Calculated properties

r²SCAN gives a (001) film of CaCo4Sn6 (about 9 Å thick (on the ordered crystal's own axes), with Pb for the outermost Sn) a calculated E_gap of 0.00 eV.
PBEsol gives BiIn3S6 (P21/m) a formation energy per atom of -0.54 eV atom⁻¹.
HSE06 gives the (001) facet of CrNiP (Pnma) (10.0 Å thick film) (remark: not the ground state; doubtful) an E_vac − EF of 4.41 eV.
r²SCAN predicts that a B substitutional on C in TiTaAlC (P-6m2) (1 of 8 replaced) has a unit-cell edge length a of 3.069 angstrom, a lattice constant c of 13.85 angstrom, a doped-site bond distance d_avg, averaged over the 6 nearest neighbours of 2.173 angstrom and a relative change in volume per atom of 0.809 %.
HSE06 predicts that CaAgAu3P2 (Amm2) (remark: doubtful: it includes the strain energy of another functional's geometry) has an E_mix (ref. CaAg4P2 and CaAu4P2, both P42/mnm) of -14.65 meV/atom.
r²SCAN+D3(BJ)-ATM gives the (100) facet of CaAu2In2 (I4/mmm) (6.5 Å thick film) a surface energy of 0.88 J m-2.
r²SCAN+D3(BJ) gives MgWO4 (C2/c) (remark: doubtful) a direction-averaged hole mass mh (harmonic mean) of 1.523 m₀.
SevenNet-0 (machine-learned potential) predicts that the (010) facet of Sc3CoCu2 (Cmmm) (6.7 Å thick film) has a surface energy of 1.08 J m-2.
LDA gives IrPtNi4Al6 (P1) a mean density of states in a window of roughly ±0.4 eV centred on EF of 0.384 states/eV per atom.
r²SCAN predicts that the (110) facet of Ti5Te4 (I4/m) (21.4 Å thick film) has an E_vac − EF of 3.77 eV.
BLYP predicts that the (010) facet of RhNiCu2 (C2/m) (5.1 Å thick film) has an E_vac − EF of 4.12 eV.
r²SCAN predicts that the (110) facet of CrRuIrGa (F-43m) (8.4 Å thick film) (remark: not the ground state; doubtful) has a net magnetic moment μ of 0.56 μ_B/atom.
EV93 gives VNbO4 (I-4m2) a mean density of states in a window of roughly ±0.4 eV centred on EF of 0.502 states/eV per atom, a spin polarisation in the vicinity of the Fermi level of 91.05 % and a largest single-site spin moment (m_max) of 1.780 Bohr magnetons.
r²SCAN gives Rh substituting for Sr in cubic perovskite SrFeO3 (Pm-3m) (1 in 7) (remark: doubtful: the result may have an error that comes from the set-up or the analysis) a doped-site bond distance d_avg, averaged over the 12 nearest neighbours of 2.650 angstrom.
r²SCAN predicts that the (100) facet of Ti5Au2Al (I4/mmm) (8.0 Å thick film) has a surface energy of 1.84 J m-2.
r²SCAN-L gives a Ga substitutional on Ge in Mg3Sc3CuGe2 (P31m) (1 of 6 replaced) a mean density of states in a window of roughly ±0.4 eV centred on EF of 0.413 states/eV per atom.
GFN1-xTB (tight binding) gives a Cl substitutional on S (site 6 of 7) in TiMo3S7Se (Pm) (1 of 28 replaced) a mean density of states in a window of roughly ±0.4 eV centred on EF of 0.447 states/eV per atom.
r²SCAN predicts that a neutral vacancy on the Cu sublattice in ZrCuSn (P63mc) (36-atom supercell) has a mean outward relaxation of the nearest neighbours around the defect of -0.067 angstrom and a maximum atomic displacement in the host lattice of 0.106 angstrom.
r²SCAN predicts that Lu substituting for Te in TeO3 (R-3c) (25% Lu) has a unit-cell edge length a of 5.014 angstrom, a lattice constant c of 14.32 angstrom, a doped-site bond distance d_avg, averaged over the 6 nearest neighbours of 2.169 angstrom and a relative change in volume per atom of 12.62 %.
HISS predicts that Ag substituting for Cd in MgCdGe2P4 (I-4) (1 in 5) (remark: doubtful: the moment doesn't fit the electron count, so bands are partly filled on this k-mesh) has a calculated widest band gap in the vicinity of the Fermi level of 1.546 eV, a calculated gap between the highest occupied and lowest unoccupied levels of 0.000 eV, a total spin magnetic moment of the cell of 0.751 Bohr magnetons and a largest single-site spin moment (m_max) of 0.114 Bohr magnetons.
HISS gives the (11-20) facet of YTlSSe (P63mc) (8.0 Å thick film) a calculated E_gap of 2.92 eV.
PBEsol predicts that LaLu5Nb2O14 (C2/m) has a formation energy per atom of -3.40 eV atom⁻¹.
r²SCAN gives Ge substituting for In (next to 2 In and 10 Sr) in Sr7In3O2 (P2/m) (1 in 6) a substitution energy of 0.13 eV.
HSE06 gives a Br substitutional on S (next to 1 Ag, 1 In and 2 Sb) in AgInSbS4 (Imma) (1 of 16 replaced) (remark: doubtful: the cells may differ in a second way, such as a distortion that only some of them made, so their differences needn't come from the stated change) a substitution energy of -0.91 eV.
PBEsol gives the (010) surface of SnBiSe3 (P21/m) (8.1 Å film) an ionisation energy of 4.88 eV.
PET-MAD-S 1.6 (machine-learned potential) predicts that Rh7Pt2 (P-31m) (remark: without LO-TO splitting) has an ω_max(Γ) of 218 cm^-1.
rMGGAC gives a 2D slab of Pt4S3Se3Te2 (Cm) (number of layers: 2) (remark: doubtful) an E_vac − E_CBM of 5.32 eV.
HSE06 predicts that a neutral vacancy on the In sublattice (site 1 of 2) in ordered In0.5Al0.5N (Pmn21) (32-atom supercell) has a calculated widest band gap in the vicinity of the Fermi level of 0.970 eV, a calculated gap between the highest occupied and lowest unoccupied levels of 0.970 eV, a total spin magnetic moment of the cell of 3 Bohr magnetons and a largest single-site spin moment (m_max) of 0.561 Bohr magnetons. Measurements on In0.5Al0.5N (alloy, wurtzite, P63mc) find an optical gap of 2.56 eV (film, sputtered on sapphire, degenerate n-type 10^20-10^21 cm-3, Burstein-Moss shifted).
LDA predicts that a neutral vacancy on the La sublattice (next to 6 Se) in ordered La2S0.5Se2.5 (Immm) (30-atom supercell) (remark: doubtful: the moment doesn't fit the electron count, so bands are partly filled on this k-mesh) has a total spin magnetic moment of the cell of 0.634 Bohr magnetons and a largest single-site spin moment (m_max) of 0.061 Bohr magnetons.
HSE06 predicts that SbVO4 (Pbcn) has a ρ_calc of 4.805 g/cm^3, an average nearest-neighbor distance ⟨dNN⟩ of 1.777 angstrom, a unit-cell edge length a of 4.991 angstrom, a lattice constant c of 5.313 angstrom and a mean Sb–neighbor distance (8 nearest neighbors) of 2.510 angstrom. Experiment gives SbVO4 (P42/mnm) a density of 5980 kg/m³.
HSE06 predicts that a neutral vacancy on the Ca sublattice in CaTl2O4 (Cmcm) (42-atom supercell) has a calculated widest band gap in the vicinity of the Fermi level of 0.988 eV and a calculated gap between the highest occupied and lowest unoccupied levels of 0.000 eV.
mTASK predicts that a neutral vacancy on the Hf sublattice (site 1 of 4) in Hf7C3 (R-3m) (30-atom supercell) has a mean density of states in a window of roughly ±0.4 eV centred on EF of 0.511 states/eV per atom.